Q: What does LAK give for tetragonal CrSn2 (space group I4/mmm, #139)?
A: The calculated minimum vertical band gap is 0.234 eV.

Task: estimate the r2SCAN meta-GGA result for cubic Fe3PdC (space group Pm-3m, #221).
Answer: net magnetic moment μ 1.75 Bohr magnetons per atom

Q: What does PET-OMat-S (machine-learned potential) give for Heusler NbRu2Al (remark: without LO-TO splitting)?
A: The maximum zone-center phonon frequency (no LO-TO splitting) is 294 cm⁻¹.

Q: What does r2SCAN+SOC give for hexagonal RuZn2Ga (space group P6_3/mmc, #194)?
A: The V/N is 15.2 Å^3/atom.

Q: What does r2SCAN meta-GGA give for orthorhombic In2GaPAs2 (space group Imm2, #44) (remark: without LO-TO splitting)?
A: The maximum zone-center phonon frequency (no LO-TO splitting) is 324 cm⁻¹.

Task: estimate the r2SCAN meta-GGA result for tetragonal YLuNi2Sb2 (space group P-4m2, #115) (1/1 superlattice).
Answer: heat of formation -0.98 eV atom⁻¹

Q: What does WC give for monoclinic AlVO4 (space group C2/m, #12) (remark: doubtful)?
A: The electron band mass is 2.05 mₑ.

Task: estimate the DFT-LDA result for tetragonal Cs2ZnF5 (space group P4/mmm, #123).
Answer: density of states within about 0.4 eV of the Fermi energy 0.528 states/eV per atom

Q: What does DFT (PBEsol) give for cubic ordered Mg0.75Hg0.25Se (space group P-43m, #215) (lattice fixed to that of Mg3HgS4)?
A: The calculated electronic band gap is 1.72 eV.

Task: estimate the HSE06+D3(BJ) result for AsFCl2 (space group Cm) (at 3 GPa).
Answer: frequency of the lowest Γ-point optical mode (negative values denote imaginary frequencies) 85.70 cm⁻¹

Task: estimate the MN15-L result for tetragonal Ba2ZrTiN4 (space group P4mm, #99) (+2.4% biaxial strain in (001), no Poisson relaxation).
Answer: calculated minimum vertical band gap 1.401 eV

Q: What does r2SCAN meta-GGA give for epsilon1-Cu3Ge (space group Pmmn, #59) (-1.5% isotropic strain within the (001) plane)?
A: The V/N is 12.2 Å^3/atom.

Q: What does HSE06 hybrid DFT give for rhombohedral Cd2Mg4S5Se (space group R3m, #160)?
A: The calculated minimum vertical band gap is 2.950 eV.

Task: estimate the vdW-DF2 result for tetragonal MgAg2SnS4 (space group I-42m, #121).
Answer: heat of formation -0.75 eV atom⁻¹

Task: estimate the DFT (PBEsol) result for cubic VIr (space group Pm-3m, #221).
Answer: net magnetic moment μ 0.80 Bohr magnetons per atom

Task: estimate the r2SCAN meta-GGA result for orthorhombic TiMoSi4 (space group F222, #22).
Answer: V/N 13.7 Å^3/atom

Q: What does r2SCAN meta-GGA give for trigonal TiTa3Nb2C3 (space group P3m1, #156)?
A: The lattice parameter along the a axis is 3.106 Å, the cell length c is 14.85 Å, the crystal density is 10.88 g/cc and the average distance from each atom to its closest neighbor is 2.181 Å.

Q: What does DFT (PBEsol) give for rhombohedral MgZrN2 (space group R-3m, #166) (pressurized to 15 GPa)?
A: The εs is 37.3.

Q: What does r2SCAN meta-GGA give for tetragonal MnFe2Ru (space group I4/mmm, #139)?
A: The frequency of the lowest Γ-point optical mode (negative values denote imaginary frequencies) is 107.5 cm⁻¹.

Q: What does r2SCAN+SOC give for tetragonal TaNbIn (space group I4mm, #107)?
A: The heat of formation is 0.00 eV atom⁻¹.

Task: estimate the r2SCAN meta-GGA result for orthorhombic Ga5AlP6 (space group Pmm2, #25).
Answer: calculated electronic band gap 1.87 eV

Q: What does r2SCAN meta-GGA give for Ca2Fe2OS2F2 (space group I4/mmm)?
A: The crystal density is 3.854 g/cc, the average distance from each atom to its closest neighbor is 2.276 Å, the lattice parameter along the a axis is 3.928 Å, the cell length c is 17.32 Å and the ⟨dNN⟩ (Ca site, 4-fold coordination) is 2.344 Å.

Task: estimate the SCAN+rVV10 result for tetragonal InRh2NiC (space group P4/mmm, #123) (lattice fixed to that of MgRh2NiC).
Answer: net magnetic moment μ 0.00 Bohr magnetons per atom

Q: What does DD-r2SCANH give for monoclinic Li5TlO4 (space group P2/m, #10)?
A: The calculated minimum vertical band gap is 4.569 eV.

Task: estimate the DFT (PBEsol) result for orthorhombic CsMg2Hg2As3 (space group Pmmm, #47).
Answer: VRH shear modulus G 17.30 GPa, Hill Young's modulus EH 43.57 GPa, VRH Poisson's ratio 0.260, isotropic aggregate VP 2.900 km s⁻¹, transverse sound velocity vt of the polycrystalline aggregate 1.653 km s⁻¹ and Debye temperature from elastic constants 183.5 K

Task: estimate the r2SCAN meta-GGA result for hexagonal Zr2AgAuZn2 (space group P-6m2, #187) (pressurized to 5 GPa).
Answer: frequency of the lowest Γ-point optical mode (negative values denote imaginary frequencies) 86.85 cm⁻¹

Task: estimate the r2SCAN meta-GGA result for tetragonal ordered Al0.5In0.5N (space group P-4m2, #115) (uniaxial [100] strain of +3%).
Answer: εs 10.3

Task: estimate the r2SCAN+D3(BJ) result for rhombohedral GaTe (space group R-3m, #166) (uniaxial [11-20] strain of +1.5%).
Answer: frequency of the lowest Γ-point optical mode (negative values denote imaginary frequencies) 48.25 cm⁻¹

Q: What does PBEsol on HSE06 bands with spin–orbit coupling give for tetragonal Ge2Si (space group I-4m2, #119)?
A: The isotropic average of the electron mobility at T = 300 K is 904.7 cm²/(V s), the basal-plane electron mobility at 300 K is 1065 cm²/(V s), the c-axis electron mobility at 300 K is 584.0 cm²/(V s), the hole mobility μh at 300 K (averaged over directions) is 1861 cm²/(V s), the mobility of holes parallel to the basal plane at T = 300 K is 1861 cm²/(V s) and the hole mobility along the c axis at 300 K is 1859 cm²/(V s).

Q: What does LDA (VWN) give for tetragonal Ca2HgNSb (space group P4/mmm, #123)?
A: The density of states within about 0.2 eV of the Fermi energy is 0.285 states/eV per atom.

Q: What does r2SCAN meta-GGA give for monoclinic Sr2Ga2Al2TeS7 (space group Cm, #8) (uniaxial [100] strain of +2.4%)?
A: The εs is 9.6.

Task: estimate the vdW-DF-cx result for B1 CdSe (-1.2% isotropic strain within the (110) plane) (remark: without LO-TO splitting).
Answer: maximum zone-center phonon frequency (no LO-TO splitting) 118 cm⁻¹
As measured, unstrained CdSe (wurtzite, P63mc) has a zone-centre TO phonon of 166 cm⁻¹ (single crystal, A1).